{"formula": "isolated tungsten adatom on an unsupported 2H-WS2 monolayer", "xc": "HSE06 hybrid DFT", "remark": "the same atoms are lower as another defect; not checked against measurements", "binding energy of the free neutral atom to the sheet (positive if bound) [eV]": 0.95}
{"formula": "isolated ruthenium adatom on an unsupported 2H-MoS2 monolayer", "xc": "rev-vdW-DF2", "remark": "not checked against measurements", "binding energy of the free neutral atom to the sheet (positive if bound) [eV]": 3.20}
{"formula": "isolated tin adatom on an unsupported 2H-WSe2 monolayer", "xc": "rev-vdW-DF2", "remark": "not checked against measurements", "binding energy of the free neutral atom to the sheet (positive if bound) [eV]": 0.98}